{"compound": "AuVCl6", "space_group": "No. 14", "method": "r2SCAN+U+rVV10", "remark": "the magnetic order is undecided", "magnetic moment [Bohr magnetons per atom]": 0.2}
{"compound": "SnSe7", "space_group": "P1", "method": "r2SCAN+rVV10", "V/N [Å3/atom]": 27}